Calculated properties

Calculations on glassy Sn₀.₅₂In₀.₂W₀.₁₈Zn₀.₁O₁.₉₈ with r²SCAN+rVV10 (remark: a learned potential made the glass) yield a site-averaged In Born charge of 3.45 e, a site-averaged O Born charge of -2.04 e, a site-averaged Sn Born charge of 4.17 e, a site-averaged W Born charge of 5.31 e and a site-averaged Zn Born charge of 2.26 e.
Calculations on glassy Ga₀.₅Si₀.₃W₀.₂O₁.₉₅ with r²SCAN+rVV10 (remark: a learned potential made the glass) yield a site-averaged Ga Born charge of 2.98 e, a site-averaged O Born charge of -1.75 e, a site-averaged Si Born charge of 3.39 e and a site-averaged W Born charge of 4.54 e.
With r²SCAN+rVV10, we obtain for glassy Al₀.₇₇La₀.₁₈Si₀.₀₅O₁.₅₃ (remark: a learned potential made the glass) a site-averaged Al Born charge of 2.72 e, a site-averaged La Born charge of 3.91 e, a site-averaged O Born charge of -1.93 e and a site-averaged Si Born charge of 3.16 e.
With r²SCAN+rVV10, we obtain for glassy Si₀.₉₅Ge₀.₀₅Ox (remark: a learned potential made the glass; the cells have voids) a site-averaged Ge Born charge of 3.10 e, a site-averaged O Born charge of -1.59 e and a site-averaged Si Born charge of 3.19 e.
With r²SCAN+rVV10, we obtain for glassy La₀.₅₈Si₀.₄₂O₁.₇₁ (remark: a learned potential made the glass) a site-averaged La Born charge of 4.03 e, a site-averaged O Born charge of -2.14 e and a site-averaged Si Born charge of 3.17 e.
With r²SCAN+rVV10, we obtain for glassy silicon boron oxynitride (B/(Si+B) = 0.22, N/(N+O) = 0.36) (remark: a learned potential made the glass) a site-averaged B Born charge of 2.06 e, a site-averaged N Born charge of -2.04 e, a site-averaged O Born charge of -1.75 e and a site-averaged Si Born charge of 3.23 e.
With r²SCAN+rVV10, we obtain for glassy As₀.₄₅S₀.₃₄Se₀.₂₁ (remark: a learned potential made the glass) a site-averaged As Born charge of 1.60 e, a site-averaged S Born charge of -1.42 e and a site-averaged Se Born charge of -1.12 e.
Calculations on glassy Si₀.₅₈Zn₀.₃₃Sr₀.₀₉O₁.₅₈ with r²SCAN+rVV10 (remark: a learned potential made the glass) yield a site-averaged O Born charge of -1.70 e, a site-averaged Si Born charge of 3.14 e, a site-averaged Sr Born charge of 2.47 e and a site-averaged Zn Born charge of 1.98 e.
Calculations on glassy Zr₀.₆₇Hf₀.₂₅Ta₀.₀₈O₂.₀₄ with r²SCAN+rVV10 (remark: a learned potential made the glass) yield a site-averaged Hf Born charge of 5.08 e, a site-averaged O Born charge of -2.57 e, a site-averaged Ta Born charge of 6.08 e and a site-averaged Zr Born charge of 5.21 e.
With r²SCAN+rVV10, we obtain for glassy As₀.₃₉Se₀.₃₇Sb₀.₂₄ (remark: a learned potential made the glass) a site-averaged As Born charge of 0.31 e, a site-averaged Sb Born charge of 2.59 e and a site-averaged Se Born charge of -2.01 e.
With r²SCAN+rVV10, we obtain for amorphous Si73Al27 oxide (remark: a learned potential made the glass) a site-averaged Al Born charge of 2.67 e, a site-averaged O Born charge of -1.64 e and a site-averaged Si Born charge of 3.20 e.
Calculations on glassy Zn₀.₅₆Ge₀.₂₄In₀.₂O₁.₃₄ with r²SCAN+rVV10 (remark: a learned potential made the glass) yield a site-averaged Ge Born charge of 3.37 e, a site-averaged In Born charge of 3.20 e, a site-averaged O Born charge of -1.97 e and a site-averaged Zn Born charge of 2.13 e.
With r²SCAN+rVV10, we obtain for glassy Hf₀.₉Al₀.₁O₁.₉₅ (remark: a learned potential made the glass) a site-averaged Al Born charge of 2.98 e, a site-averaged Hf Born charge of 4.97 e and a site-averaged O Born charge of -2.46 e.
With r²SCAN+rVV10, we obtain for amorphous Ge25Si8Se53Te14 (remark: a learned potential made the glass) a site-averaged Ge Born charge of 2.30 e, a site-averaged Se Born charge of -1.35 e, a site-averaged Si Born charge of 2.39 e and a site-averaged Te Born charge of -0.40 e.
With r²SCAN+rVV10, we obtain for glassy Ta₀.₉₃Lu₀.₀₇O₂.₄₃ (remark: a learned potential made the glass) a site-averaged Lu Born charge of 4.06 e, a site-averaged O Born charge of -2.47 e and a site-averaged Ta Born charge of 6.14 e.
With r²SCAN+rVV10, we obtain for glassy Se₀.₄₈Ge₀.₃₁Ga₀.₁₁Te₀.₁ (remark: a learned potential made the glass) a site-averaged Ga Born charge of 2.44 e, a site-averaged Ge Born charge of 2.25 e, a site-averaged Se Born charge of -1.76 e and a site-averaged Te Born charge of -1.23 e.